First-principles data

| Crystal | Symmetry | System | Functional | Result |
|---|---|---|---|---|
| Rb2B12H12 | #202 | (111) facet, top layer 3 H, then Rb, from the bulk band edges | r2SCAN | E_vac − E_CBM 0.95 eV |
| RuB | #187 | (0001) facet, top layer a half-occupied layer of B, then Ru | r2SCAN | vertical relaxation of surface boron (negative towards the centre of the slab) -0.30 Å |